Computed values

With transition-state theory on r²SCAN+rVV10, we obtain for the reaction Mo(CO)6 → Mo(CO)5* + CO* at a full inhibitor layer of trimethoxy(propyl)silane (bound by Si(nPr)(OMe)3 → SiC5H13O2* + CH3O*; 1.7 per nm²) on clean (100)-oriented TiN surface (1.78 nm² cell, gas at 10 Pa) (remark: not checked against measurements; an unconfirmed saddle; the product can fall back, so it assumes a further step that takes 1 s; with estimated vibrations) a log₁₀ of the net reaction rate per surface site (s⁻¹) at 150 °C, side reactions ignored of -8.3, a log₁₀ of the net reaction rate per surface site (s⁻¹) at 250 °C, side reactions ignored of -9.7 and a log₁₀ of the net reaction rate per surface site (s⁻¹) at 350 °C, side reactions ignored of -10.7. With transition-state theory on optB88-vdW//r²SCAN+rVV10, we obtain for the reaction Ru(acac)3 → C15H20O6Ru* + H* (by C-H scission; Ru(acac)3 = tris(acetylacetonato)ruthenium) on clean Cu(111) surface (1.48 nm² cell, gas at 10 Pa) (remark: r2SCAN+rVV10 missed its lab check on sticking probabilities; a lower, reacted state exists; assumes that the H is carried off; with estimated vibrations) a log₁₀ of the net reaction rate per surface site (s⁻¹) at 150 °C, side reactions ignored of -5.9, a log₁₀ of the net reaction rate per surface site (s⁻¹) at 250 °C, side reactions ignored of -5.7, a log₁₀ of the net reaction rate per surface site (s⁻¹) at 350 °C, side reactions ignored of -5.5 and a log₁₀ of the net reaction rate per surface site (s⁻¹) at 450 °C, side reactions ignored of -5.3. Calculations on the reaction MoCl5 → MoCl4* + Cl* (opening one of the surface's Si-O bonds) on α-cristobalite SiO2(101) surface with 4.9 OCH3 groups per nm² (1.63 nm² cell, gas at 10 Pa) with transition-state theory on HSE06-D3(BJ)//r²SCAN+rVV10 (remark: r2SCAN+rVV10 missed its lab check on sticking probabilities; a lower path may exist; the product can fall back, so it assumes a further step that takes 1 s; with estimated vibrations) yield a log₁₀ of the net reaction rate per surface site (s⁻¹) at 150 °C, side reactions ignored of -30.0, a log₁₀ of the net reaction rate per surface site (s⁻¹) at 250 °C, side reactions ignored of -25.0, a log₁₀ of the net reaction rate per surface site (s⁻¹) at 350 °C, side reactions ignored of -23.2 and a log₁₀ of the net reaction rate per surface site (s⁻¹) at 450 °C, side reactions ignored of -22.1. With transition-state theory on optB88-vdW//r²SCAN+rVV10, we obtain for the reaction O-[C3H9Si]* + Hf(NMe2)4 → O-Hf(NMe2)3* + [C3H9Si]NMe2 (Hf(NMe2)4 = tetrakis(dimethylamido)hafnium) at a full inhibitor layer of (dimethylamino)trimethylsilane (bound by SiMe3(NMe2) + H* → SiC3H9* + C2H7N; 3.1 per nm²) on OH-covered m-HfO2(-111) (terminal hydroxyls: 2.3 nm⁻², bridging hydroxyls: 2.3 nm⁻²) (1.31 nm² cell, gas at 10 Pa) (remark: not checked against measurements; from a constrained structure, not a true saddle; the final products' energy is unknown; with estimated vibrations) a log₁₀ of the net reaction rate per surface site (s⁻¹) at 150 °C, side reactions ignored of -42.4, a log₁₀ of the net reaction rate per surface site (s⁻¹) at 250 °C, side reactions ignored of -36.0 and a log₁₀ of the net reaction rate per surface site (s⁻¹) at 350 °C, side reactions ignored of -31.6. Calculations on the reaction [C4H9S]* + AlEt3 → Et* + [C4H9S]AlEt2 (AlEt3 = triethylaluminium) at a full inhibitor layer of butanethiol (bound by BuSH → C4H9S* + ½ H2; 5.7 per nm²) on clean Ru(0001) surface (1.57 nm² cell, gas at 10 Pa) with transition-state theory on optB88-vdW//r²SCAN+rVV10 (remark: not checked against measurements; from a constrained structure, not a true saddle; the final products' energy is unknown; with estimated vibrations) yield a log₁₀ of the net reaction rate per surface site (s⁻¹) at 150 °C, side reactions ignored of -37.0, a log₁₀ of the net reaction rate per surface site (s⁻¹) at 250 °C, side reactions ignored of -30.4 and a log₁₀ of the net reaction rate per surface site (s⁻¹) at 350 °C, side reactions ignored of -26.0. With transition-state theory on ωB97M-V//r²SCAN+rVV10, we obtain for the reaction O-H* + Hf(MeCp)2Me(OMe) → O-Hf(MeCp)2(OMe)* + CH4 (Hf(MeCp)2Me(OMe) = methoxo(methyl)bis(methylcyclopentadienyl)hafnium) on Si(100)-(2×1), with one OH and one H on each dimer, and every OH on the same side of the row (1.18 nm² cell, gas at 10 Pa) (remark: r2SCAN+rVV10 missed its lab check on sticking probabilities; with estimated vibrations) a log₁₀ of the net reaction rate per surface site (s⁻¹) at 150 °C, side reactions ignored of 0.0, a log₁₀ of the net reaction rate per surface site (s⁻¹) at 250 °C, side reactions ignored of -1.1, a log₁₀ of the net reaction rate per surface site (s⁻¹) at 350 °C, side reactions ignored of -1.8 and a log₁₀ of the net reaction rate per surface site (s⁻¹) at 450 °C, side reactions ignored of -2.3. Calculations on the reaction [C4H9S]* + Ru(EtCp)2 → EtCp* + [C4H9S]Ru(EtCp) (Ru(EtCp)2 = bis(ethylcyclopentadienyl)ruthenium) at a full inhibitor layer of butanethiol (bound by BuSH → C4H9S* + ½ H2; 5.3 per nm²) on W(110), with half a layer of O in threefold hollows (2×1) (1.70 nm² cell, gas at 10 Pa) with transition-state theory on r²SCAN+rVV10 (remark: not checked against measurements; an inhibitor lifts off the surface, over an unknown barrier; from a constrained structure, not a true saddle; the final products' energy is unknown; with estimated vibrations) yield a log₁₀ of the net reaction rate per surface site (s⁻¹) at 150 °C, side reactions ignored of -74.8, a log₁₀ of the net reaction rate per surface site (s⁻¹) at 250 °C, side reactions ignored of -60.7 and a log₁₀ of the net reaction rate per surface site (s⁻¹) at 350 °C, side reactions ignored of -51.0. With transition-state theory on r²SCAN+rVV10, we obtain for the reaction O-H* + Ru(EtCp)2 → O-Ru(EtCp)* + EtCpH (Ru(EtCp)2 = bis(ethylcyclopentadienyl)ruthenium) at a full inhibitor layer of 3-hexyne (bound by hexyne + H* → C6H11*; 2.7 per nm²), less one molecule per cell, on model native oxide of W: a-WO3, 4.1 OH nm⁻² (1.46 nm² cell, gas at 10 Pa) (remark: not checked against measurements; from a constrained structure, not a true saddle; one patch of a glass that a learned potential made; the separated products may be too high; with estimated vibrations) a log₁₀ of the net reaction rate per surface site (s⁻¹) at 150 °C, side reactions ignored of -14.7, a log₁₀ of the net reaction rate per surface site (s⁻¹) at 250 °C, side reactions ignored of -11.9 and a log₁₀ of the net reaction rate per surface site (s⁻¹) at 350 °C, side reactions ignored of -10.2.